Ba8NiPdAu2 [P2/m] by r²SCAN → Drude plasma energy ħΩ_p 2.01 eV, root mean square (RMS) electron velocity on the Fermi surface 3.63 ×10⁵ m/s, interconnect figure of merit ρλ 45.5 ×10⁻¹⁶ Ω m², smallest intraband plasma frequency 1.96 eV, ħω_p (max) 2.08 eV, product of resistivity and electron mean free path along the most favourable axis 42.9 ×10⁻¹⁶ Ω m²
vanadium cobalt silicide (V2Co3Si) [P63/mmc, #194] by r²SCAN → d ln μ/d ln V of the magnetic moment μ 4.21, hydrostatic bulk modulus 179 GPa
cesium rubidium neptunium fluoride (Cs2RbNpF8) [I-4m2, #119] by r²SCAN → computed band-gap energy 0.9 eV
titanium chromium carbide (Ti2Cr2C3) [C2/m, #12] by r²SCAN → d ln μ/d ln V of the magnetic moment μ 3.35, hydrostatic bulk modulus 196 GPa